{"compound": "YAuO3", "space_group": "P21/m, No. 11", "method": "r2SCAN", "me* along b [m_0]": 0.93, "electron m* at 17° relative to the c axis [m_0]": 1.0, "electron eff. mass (17° off the (100) normal) [m_0]": 2.6}
{"compound": "FrRb3S2", "space_group": "P-4m2, No. 115", "method": "r²SCAN+rVV10", "effective mass of electrons in the (001) plane [m_0]": 0.34, "effective electron mass in the c direction [m_0]": 0.35}
{"compound": "PbZrSiO5", "space_group": "C2/c, No. 15", "method": "r2SCAN", "effective electron mass at 6° to the ab-plane normal [m_0]": 0.80, "electron effective mass at 6° from the a axis [m_0]": 1.4, "me* along b [m_0]": 5.5}
{"compound": "Li2ZnMnCl6", "space_group": "R3, No. 146", "method": "r²SCAN+U", "effective mass of electrons in the (001) plane [m_0]": 0.68, "effective electron mass in the c direction [m_0]": 0.63}
{"compound": "Fe5O2F8", "space_group": "P21/c, No. 14", "method": "r²SCAN+U", "me* along b [m_0]": 19}
{"compound": "ordered PbBr1.5Cl0.5", "space_group": "C2/m, No. 12", "method": "r²SCAN+rVV10", "me* (11° from [10−1]) [m_0]": 0.60, "me* along b [m_0]": 0.62, "me* (13° from [101]) [m_0]": 1.6}
{"compound": "KAlGeO4", "space_group": "P63", "method": "r2SCAN", "effective mass of electrons in the (001) plane [m_0]": 0.47, "effective electron mass in the c direction [m_0]": 0.50}
{"compound": "BaVF7", "space_group": "P21/m, No. 11", "method": "r2SCAN", "electron m* at 6° relative to the c axis [m_0]": 20}
{"compound": "YAg3Te3", "space_group": "R-3, No. 148", "method": "r²SCAN+rVV10", "effective mass of electrons in the (001) plane [m_0]": 0.70, "effective electron mass in the c direction [m_0]": 0.19}
{"compound": "CeGdCu2O2S2", "space_group": "P4mm, No. 99", "method": "r2SCAN", "effective mass of electrons in the (001) plane [m_0]": 0.85}
{"compound": "Ca2Ti3O8", "space_group": "P63mc", "method": "r2SCAN", "effective mass of electrons in the (001) plane [m_0]": 1.8, "effective electron mass in the c direction [m_0]": 27}
{"compound": "Tl3YSc2Se6", "space_group": "C2/m, No. 12", "method": "r²SCAN+rVV10", "electron effective mass at 2° from the a axis [m_0]": 0.78, "me* along b [m_0]": 0.79, "effective electron mass at 2° to the ab-plane normal [m_0]": 8.0}
{"compound": "Sr3LaFe2Ta2O12", "space_group": "P1, No. 1", "method": "r²SCAN+U", "effective electron mass in the a direction [m_0]": 1.4, "me* along b [m_0]": 12}
{"compound": "Gd3NbO7", "space_group": "Pnma, No. 62", "method": "r2SCAN", "effective electron mass in the a direction [m_0]": 0.91, "me* along b [m_0]": 7.0, "effective electron mass in the c direction [m_0]": 30}
{"compound": "HgH2SCl2", "space_group": "Cmc21", "method": "r²SCAN+rVV10", "effective electron mass in the c direction [m_0]": 0.46, "me* along b [m_0]": 0.50, "effective electron mass in the a direction [m_0]": 0.71}
{"compound": "K2Sn(NH2)6", "space_group": "R-3, No. 148", "method": "r2SCAN", "effective mass of electrons in the (001) plane [m_0]": 0.47, "effective electron mass in the c direction [m_0]": 0.45}